| Crystal | System | Method | Remark | Result |
|---|---|---|---|---|
| a-GaZnO (Ga:Zn = 5:1) | Ga atom (bonded to 4 O; 2.70 Å from the defect) at an O vacancy with one H 2.9 Å away (charge -1; as H on metal; the missing O was bonded to 3 Ga; the metals nearest to the vacant site are Ga at 1.6 Å, Ga at 1.6 Å, Ga at 2.1 Å, Ga at 3.4 Å and Ga at 3.4 Å) | LAK on r2SCAN geometries | such values missed their lab check; a learned potential made the glass; metals trap two of the electrons; the sign means little, as η is near 1 | quadrupole coupling C_Q of ⁷¹Ga -28.6 MHz |
| a-GaZnO (Ga:Zn = 2:1) | Ga atom (with a share of the trapped electrons; neighbours O at 1.89, 1.91 and 1.92 Å; nearest metal Ga at 2.55 Å; 1.58 Å from the defect) at an O vacancy holding one H (charge -1; as H on metal; the missing O was bonded to 3 Ga; nearest metals Ga at 1.6 Å, Ga at 1.7 Å, Ga at 2.2 Å, Zn at 3.3 Å and Ga at 3.5 Å) | LAK on r2SCAN geometries | such values missed their lab check; a learned potential made the glass; metals trap two of the electrons | quadrupole coupling C_Q of ⁷¹Ga -22.4 MHz; field-gradient asymmetry η 0.39 |
| amorphous In-Ga oxide (In:Ga = 2:1) | Ga atom (bonded to 5 O; 3.38 Å from the defect) at an O vacancy holding one H (charge +1; as H on metal; the missing O was bonded to 2 In and 2 Ga; nearest metals Ga at 1.8 Å, In at 2.2 Å, Ga at 2.3 Å, In at 2.4 Å and Ga at 3.4 Å) | LAK on r2SCAN geometries | such values missed their lab check; a learned potential made the glass; the structure isn't a minimum in HSE06 | quadrupole coupling C_Q of ⁷¹Ga 8.5 MHz |
| amorphous Ga-Zn oxide (Ga:Zn = 1:1) | Ga atom (bonded to 4 O at 1.81 to 1.91 Å), defect-free, quenched sample 4 | r2SCAN with semicore states | such values missed their lab check; a learned potential made the glass | quadrupole coupling C_Q of ⁷¹Ga 20.7 MHz |
| amorphous multicomponent oxide with In, Ga and Zn cations in a mole ratio of 1:4:1 | Ga atom (bonded to 4 O; 3.91 Å from the defect) at interstitial H (charge -1; as a hydroxyl; nearest metals In at 2.4 Å, Ga at 2.5 Å, Ga at 2.7 Å, In at 2.8 Å and In at 2.8 Å) | LAK on r2SCAN geometries | such values missed their lab check; a learned potential made the glass; metals trap two of the electrons, and in HSE06 such forms are almost never as stable as charge +1; includes a lasting rearrangement of the glass | quadrupole coupling C_Q of ⁷¹Ga 22.0 MHz |
| Ga2O3 in the amorphous phase | Ga atom (bonded to 4 O at 1.84 to 1.93 Å), defect-free, quenched sample 5 | r2SCAN with semicore states | such values missed their lab check; a learned potential made the glass | quadrupole coupling C_Q of ⁷¹Ga -18.1 MHz |
| amorphous multicomponent oxide with In, Ga and Zn cations in a mole ratio of 3:2:1 | Ga atom (neighbours O at 1.98, 2.01, 2.03, 2.07 and 2.32 Å; H at 1.59 Å; nearest metal In at 3.20 Å; 1.59 Å from the defect) at interstitial H (charge -1; as H on metal; nearest metals Ga at 1.6 Å, Ga at 2.9 Å, In at 3.0 Å, Zn at 3.5 Å and Ga at 3.5 Å) | LAK on r2SCAN geometries | such values missed their lab check; a learned potential made the glass; usually not the lowest form at this charge; the sign means little, as η is near 1 | quadrupole coupling C_Q of ⁷¹Ga -29.6 MHz; field-gradient asymmetry η 0.97 |
| a-InGaO (In:Ga = 1:5) | Ga atom (bonded to 4 O at 1.83 to 1.92 Å), defect-free, quenched sample 4 | LAK on r2SCAN geometries | such values missed their lab check; a learned potential made the glass | quadrupole coupling C_Q of ⁷¹Ga 27.0 MHz |
| amorphous In-Ga-Zn oxide (In:Ga:Zn = 2:3:1) | Ga atom (bonded to 4 O; 1.98 Å from the defect) at an O vacancy (charge +2; the missing O was bonded to 2 Ga and 1 Zn; nearest metals Ga at 2.0 Å, Zn at 2.1 Å, Zn at 2.7 Å, Ga at 3.2 Å and Ga at 3.2 Å) | LAK on r2SCAN geometries | such values missed their lab check; a learned potential made the glass; includes a lasting rearrangement of the glass; the sign means little, as η is near 1 | quadrupole coupling C_Q of ⁷¹Ga -17.7 MHz |
| a-InGaO (In:Ga = 1:2) | Ga atom (bonded to 4 O; 3.97 Å from the defect) at an O vacancy (charge 0; the missing O was bonded to 2 In and 1 Ga; nearest metals Ga at 1.6 Å, In at 1.7 Å, In at 2.7 Å, In at 2.9 Å and Ga at 3.4 Å) | DFT (r2SCAN) | such values missed their lab check; a learned potential made the glass | quadrupole coupling C_Q of ⁷¹Ga 13.2 MHz; field-gradient asymmetry η 0.37 |
| amorphous multicomponent oxide with In, Ga and Zn cations in a mole ratio of 1:2:1 | Ga atom (bonded to 4 O; 3.01 Å from the defect) at an O vacancy holding one H (charge +1; as H on metal; the missing O was bonded to 2 Ga and 1 Zn; nearest metals Ga at 1.7 Å, Zn at 2.2 Å, Ga at 2.9 Å, Ga at 3.0 Å and Zn at 3.3 Å) | DFT (r2SCAN) | such values missed their lab check; a learned potential made the glass; includes a lasting rearrangement of the glass | quadrupole coupling C_Q of ⁷¹Ga -20.4 MHz; field-gradient asymmetry η 0.66 |